a learned potential, on slabs that it relaxed and DFT didn't predicts that cubic CdZn$_{3}$Se$_{4}$ (P-43m) has an average surface energy of the equilibrium crystal shape from slabs relaxed with a machine-learned potential rather than DFT of 0.54 J/m², an area fraction of the dominant facet family in the Wulff shape (MLIP-relaxed slabs, no DFT relaxation) of 96 %, a Wulff shape flatness (MLIP-relaxed slabs, no DFT relaxation) of 1, an equilibrium morphology elongation (slabs optimised with an ML potential, not with DFT) of 1 and a sphericity of the equilibrium crystal shape from slabs relaxed with a machine-learning potential rather than DFT of 0.92.

a learned potential, on slabs that it relaxed and DFT didn't gives Nb5Tl2Te2 (I4/mmm) an average surface energy of the equilibrium crystal shape from slabs relaxed with a machine-learned potential rather than DFT of 0.72 J/m², an area fraction of the dominant facet family in the Wulff shape (MLIP-relaxed slabs, no DFT relaxation) of 58 %, a Wulff shape flatness (MLIP-relaxed slabs, no DFT relaxation) of 3.04, an equilibrium morphology elongation (slabs optimised with an ML potential, not with DFT) of 1 and a sphericity of the equilibrium crystal shape from slabs relaxed with a machine-learning potential rather than DFT of 0.74.

a learned potential, on slabs that it relaxed and DFT didn't predicts that η-MgZn$_{2}$ (face: (0 0 1)) has an average surface energy of the equilibrium crystal shape from slabs relaxed with a machine-learned potential rather than DFT of 1.01 J/m², an area fraction of the dominant facet family in the Wulff shape (MLIP-relaxed slabs, no DFT relaxation) of 28 %, a Wulff shape flatness (MLIP-relaxed slabs, no DFT relaxation) of 1, an equilibrium morphology elongation (slabs optimised with an ML potential, not with DFT) of 1.04, a sphericity of the equilibrium crystal shape from slabs relaxed with a machine-learning potential rather than DFT of 0.97 and a Wulff area fraction of {001} from slabs relaxed with a machine-learned potential and not with DFT of 4 %.

a learned potential, on slabs that it relaxed and DFT didn't gives Ag3Nb4O12 (R-3) an average surface energy of the equilibrium crystal shape from slabs relaxed with a machine-learned potential rather than DFT of 0.70 J/m², an area fraction of the dominant facet family in the Wulff shape (MLIP-relaxed slabs, no DFT relaxation) of 43 %, a Wulff shape flatness (MLIP-relaxed slabs, no DFT relaxation) of 1.51, an equilibrium morphology elongation (slabs optimised with an ML potential, not with DFT) of 1 and a sphericity of the equilibrium crystal shape from slabs relaxed with a machine-learning potential rather than DFT of 0.87.

a learned potential, on slabs that it relaxed and DFT didn't gives Hf5BN3 (R-3m) an average surface energy of the equilibrium crystal shape from slabs relaxed with a machine-learned potential rather than DFT of 2.07 J/m², an area fraction of the dominant facet family in the Wulff shape (MLIP-relaxed slabs, no DFT relaxation) of 80 %, a Wulff shape flatness (MLIP-relaxed slabs, no DFT relaxation) of 1.02, an equilibrium morphology elongation (slabs optimised with an ML potential, not with DFT) of 1 and a sphericity of the equilibrium crystal shape from slabs relaxed with a machine-learning potential rather than DFT of 0.87.

a learned potential, on slabs that it relaxed and DFT didn't gives orthorhombic Co$_{2}$Ni$_{2}$N (Pmma) an average surface energy of the equilibrium crystal shape from slabs relaxed with a machine-learned potential rather than DFT of 1.61 J/m², an area fraction of the dominant facet family in the Wulff shape (MLIP-relaxed slabs, no DFT relaxation) of 45 %, a Wulff shape flatness (MLIP-relaxed slabs, no DFT relaxation) of 1.89, an equilibrium morphology elongation (slabs optimised with an ML potential, not with DFT) of 1.12 and a sphericity of the equilibrium crystal shape from slabs relaxed with a machine-learning potential rather than DFT of 0.85.

a learned potential, on slabs that it relaxed and DFT didn't predicts that tetragonal CsLiBeGeP$_{4}$ (I-4) (face: (0 0 1)) has an average surface energy of the equilibrium crystal shape from slabs relaxed with a machine-learned potential rather than DFT of 0.62 J/m², an area fraction of the dominant facet family in the Wulff shape (MLIP-relaxed slabs, no DFT relaxation) of 61 %, a Wulff shape flatness (MLIP-relaxed slabs, no DFT relaxation) of 1.22, an equilibrium morphology elongation (slabs optimised with an ML potential, not with DFT) of 1, a sphericity of the equilibrium crystal shape from slabs relaxed with a machine-learning potential rather than DFT of 0.93 and a Wulff area fraction of {001} from slabs relaxed with a machine-learned potential and not with DFT of 0.00 %.

a learned potential, on slabs that it relaxed and DFT didn't predicts that low-BaSi$_{2}$O$_{5}$ has an average surface energy of the equilibrium crystal shape from slabs relaxed with a machine-learned potential rather than DFT of 0.91 J/m², an area fraction of the dominant facet family in the Wulff shape (MLIP-relaxed slabs, no DFT relaxation) of 42 %, a Wulff shape flatness (MLIP-relaxed slabs, no DFT relaxation) of 1.32, an equilibrium morphology elongation (slabs optimised with an ML potential, not with DFT) of 1.73 and a sphericity of the equilibrium crystal shape from slabs relaxed with a machine-learning potential rather than DFT of 0.83.

a learned potential, on slabs that it relaxed and DFT didn't predicts that monoclinic NaNi$_{2}$O$_{4}$ (P2$_{1}$/m) has an average surface energy of the equilibrium crystal shape from slabs relaxed with a machine-learned potential rather than DFT of 0.78 J/m², an area fraction of the dominant facet family in the Wulff shape (MLIP-relaxed slabs, no DFT relaxation) of 44 %, a Wulff shape flatness (MLIP-relaxed slabs, no DFT relaxation) of 1.38, an equilibrium morphology elongation (slabs optimised with an ML potential, not with DFT) of 1 and a sphericity of the equilibrium crystal shape from slabs relaxed with a machine-learning potential rather than DFT of 0.85.

a learned potential, on slabs that it relaxed and DFT didn't predicts that tetragonal KGaSiTe$_{4}$ (P4/nbm) has an average surface energy of the equilibrium crystal shape from slabs relaxed with a machine-learned potential rather than DFT of 0.27 J/m², an area fraction of the dominant facet family in the Wulff shape (MLIP-relaxed slabs, no DFT relaxation) of 43 %, a Wulff shape flatness (MLIP-relaxed slabs, no DFT relaxation) of 1, an equilibrium morphology elongation (slabs optimised with an ML potential, not with DFT) of 2.33 and a sphericity of the equilibrium crystal shape from slabs relaxed with a machine-learning potential rather than DFT of 0.85.

a learned potential, on slabs that it relaxed and DFT didn't gives SnTa2O6 (C2/c) an average surface energy of the equilibrium crystal shape from slabs relaxed with a machine-learned potential rather than DFT of 0.81 J/m², an area fraction of the dominant facet family in the Wulff shape (MLIP-relaxed slabs, no DFT relaxation) of 39 %, a Wulff shape flatness (MLIP-relaxed slabs, no DFT relaxation) of 1.66, an equilibrium morphology elongation (slabs optimised with an ML potential, not with DFT) of 1.01 and a sphericity of the equilibrium crystal shape from slabs relaxed with a machine-learning potential rather than DFT of 0.87.

a learned potential, on slabs that it relaxed and DFT didn't predicts that trigonal Sr$_{5}$Ta$_{4}$O$_{15}$ (P-3c1) has an average surface energy of the equilibrium crystal shape from slabs relaxed with a machine-learned potential rather than DFT of 1.22 J/m², an area fraction of the dominant facet family in the Wulff shape (MLIP-relaxed slabs, no DFT relaxation) of 29 %, a Wulff shape flatness (MLIP-relaxed slabs, no DFT relaxation) of 1.34, an equilibrium morphology elongation (slabs optimised with an ML potential, not with DFT) of 1 and a sphericity of the equilibrium crystal shape from slabs relaxed with a machine-learning potential rather than DFT of 0.93.

a learned potential, on slabs that it relaxed and DFT didn't gives 4H-GaAs an average surface energy of the equilibrium crystal shape from slabs relaxed with a machine-learned potential rather than DFT of 0.90 J/m², an area fraction of the dominant facet family in the Wulff shape (MLIP-relaxed slabs, no DFT relaxation) of 45 %, a Wulff shape flatness (MLIP-relaxed slabs, no DFT relaxation) of 1, an equilibrium morphology elongation (slabs optimised with an ML potential, not with DFT) of 1.19 and a sphericity of the equilibrium crystal shape from slabs relaxed with a machine-learning potential rather than DFT of 0.93.

a learned potential, on slabs that it relaxed and DFT didn't gives tetragonal Ti$_{4}$MoB$_{2}$HSe (I4/mcm) (face: (0 0 1)) an average surface energy of the equilibrium crystal shape from slabs relaxed with a machine-learned potential rather than DFT of 2.40 J/m², an area fraction of the dominant facet family in the Wulff shape (MLIP-relaxed slabs, no DFT relaxation) of 29 %, a Wulff shape flatness (MLIP-relaxed slabs, no DFT relaxation) of 1.57, an equilibrium morphology elongation (slabs optimised with an ML potential, not with DFT) of 1, a sphericity of the equilibrium crystal shape from slabs relaxed with a machine-learning potential rather than DFT of 0.94 and a Wulff area fraction of {001} from slabs relaxed with a machine-learned potential and not with DFT of 29 %.

a learned potential, on slabs that it relaxed and DFT didn't predicts that monoclinic Sr$_{2}$B$_{2}$N$_{3}$I (P2$_{1}$) has an average surface energy of the equilibrium crystal shape from slabs relaxed with a machine-learned potential rather than DFT of 0.53 J/m², an area fraction of the dominant facet family in the Wulff shape (MLIP-relaxed slabs, no DFT relaxation) of 38 %, a Wulff shape flatness (MLIP-relaxed slabs, no DFT relaxation) of 1.89, an equilibrium morphology elongation (slabs optimised with an ML potential, not with DFT) of 1.22 and a sphericity of the equilibrium crystal shape from slabs relaxed with a machine-learning potential rather than DFT of 0.82.

a learned potential, on slabs that it relaxed and DFT didn't gives orthorhombic YBC (Cmcm) an average surface energy of the equilibrium crystal shape from slabs relaxed with a machine-learned potential rather than DFT of 1.22 J/m², an area fraction of the dominant facet family in the Wulff shape (MLIP-relaxed slabs, no DFT relaxation) of 85 %, a Wulff shape flatness (MLIP-relaxed slabs, no DFT relaxation) of 1.08, an equilibrium morphology elongation (slabs optimised with an ML potential, not with DFT) of 1.63 and a sphericity of the equilibrium crystal shape from slabs relaxed with a machine-learning potential rather than DFT of 0.83.